Calculated properties

Within DFT-PBEsol, Ta2WAl (Fm-3m) is found to have a ρ × λ (directional average) of 8.173 10⁻¹⁶ Ω m².
Within DFT-PBEsol, Hf2NbSb (P4/mmm) is found to have a ρ × λ (directional average) of 13.75 10⁻¹⁶ Ω m², a basal-plane ρλ of 15.61 10⁻¹⁶ Ω m², an out-of-plane (c-axis) ρλ product of 11.11 10⁻¹⁶ Ω m², a VRH Poisson's ratio of 0.273, an aggregate compressional wave velocity VP of 4.455 km/s and a transverse acoustic velocity vT in polycrystalline form of 2.490 km/s.